Crystal & Space group & Case & Method & Remark & Result \\
\hline
Ru2CoPtAl4 & P4/mmm & (110) surface, 6.3 Å film & r2SCAN meta-GGA & - & workfunction 4.85 eV \\
(10$\bar{1}$0) HgCdS$_2$ surface & P6$_3$mc & 7.2 Å thick film & GGA-PBEsol & - & ionisation energy 5.68 eV \\
NaLiTa$_2$O$_6$ & R3 & - & r2SCAN+D3(BJ) & - & ΔE$_f$ -2.89 eV/atom \\
Pb$_2$ZrTiO$_6$ (lead zirconate titanate 50/50) & Amm2 & (010)-oriented surface, 16.1 Å thick film & GGA-PBE & - & electron affinity 2.82 eV \\
CaSi (calcium monosilicide) & - & (001)-oriented film, about 10 Å thick, with strontium in place of the outermost calcium & r2SCAN meta-GGA & doubtful & D(E) averaged from about 0.2 eV below to about 0.2 eV above E$_F$ 0.221 states/eV per atom \\
NbW2Mo2 & Fmmm & (010) surface, 6.7 Å film & GGA-PBEsol & - & surface energy γ 3.26 J m⁻² \\
Al$_2$B$_3$As$_2$P$_3$ & Cm & - & PET-MAD-S 1.6+D3(BJ) (machine-learned potential) & - & longitudinal sound velocity v$_l$ (polycrystalline) 7.755 km s⁻¹; aggregate shear-wave velocity V$_S$ 4.751 km s⁻¹; Debye temperature from elastic wave velocities 628.4 K \\
InGaSe$_2$ & R3m & freestanding sheet, N = 3 layers & r2SCAN+rVV10 & doubtful & ionisation energy 5.33 eV \\